Calculations on InGaNSb in Pm (at the lattice parameters of InGaNAs) with rev-vdW-DF2 yield a near-Fermi-level density of states (DOS, window half-width ≈ 0.2 eV) of 0.318 states/eV per atom.
Calculations on BeHg₃S₄ in I-42m ((001) biaxial strain, ε = +0.5%) with r2SCAN yield a lowest zone-center optical phonon frequency (negative if imaginary) of 28.15 cm-1.
With PBEsol, we obtain for Cu₃VS₂Te₂ in Cmm2 a bulk modulus B0 of 43 GPa.
With r2SCAN, we obtain for TaRu₅ in Cmmm (at the lattice parameters of TaNi₅) a near-Fermi-level density of states (DOS, window half-width ≈ 0.2 eV) of 0.733 states/eV per atom.
Calculations on Ba₂NiCd in R3m with PET-OMat-S (machine-learned potential) (remark: without LO-TO splitting) yield a top zone-centre optical mode of 144 cm-1.
Calculations on MnCd₃Te₄ in P-43m with PBEsol (remark: not the ground state) yield a me* of 0.05 m₀.
With PBEsol, we obtain for PdAl4Si in R-3m a phonon-limited basal-plane resistivity at 300 K of 11.63 μΩ·cm, a phonon resistivity ρph parallel to c at T = 300 K of 28.60 μΩ·cm, an electron-phonon interaction constant lambda of 0.480 and an electron mean free path (EMFP) at 300 K of 9.173 nm.
With PBEsol, we obtain for RbKAu2SeS in Amm2 an average high-frequency dielectric constant of 4.857 and a direction-averaged n(0) of 2.204.
With LDA, we obtain for HfMoWC₂ in R3m a near-Fermi-level density of states (DOS, window half-width ≈ 0.2 eV) of 0.676 states/eV per atom.
Calculations on InBiS₄ in P2/c with PBEsol+D3(BJ) (remark: doubtful: it includes the strain energy of another functional's geometry) yield an enthalpy of formation of -0.34 eV per atom.
Calculations on Sc₃InB₄ in Pmmm with r²SCAN+SOC yield an enthalpy of formation of -0.75 eV per atom.
With PET-OMat-S (machine-learned potential), we obtain for MnFe₂ in Cmcm (+2.4% biaxial strain parallel to (100), zero out-of-plane strain) a strain-induced change in total energy of 10.89 meV/atom and a mean in-plane normal stress in the tension-positive convention of 5.088 GPa.
With PBEsol, we obtain for ZrAuGa₂ in P4/mmm (remark: without LO-TO splitting) a top zone-centre optical mode of 226 cm-1.
With HSEsol, we obtain for CsZn₄P₃ in P4/mmm a computed energy band gap of 0.80 eV.
Calculations on cubic calcium metasilicate perovskite in Pm-3m (+2% uniaxial deformation along [001], cell otherwise fixed) with LDA yield a static dielectric constant ε0 of 23.4. As measured, unstrained CaSiO3 (pseudo-wollastonite (α)) has a static permittivity of 6.82 (ceramic, microwave frequency).
Calculations on Mg₂Zn₂SSe₃ in R3m (at the lattice parameters of Cd₂Zn₂SSe₃) with LDA+U yield a computed direct gap Eg,dir of 1.608 eV.